DFT results

At the rVV10 level, monoclinic Zr3TiP2Se4 in Pm shows a lowest optical-branch frequency at the BZ center (negative for an imaginary mode) of 85.05 cm-1.
According to r2SCAN+rVV10, monoclinic Zr3TiN4O2 in Cm has a V/N of 13 Å3/atom.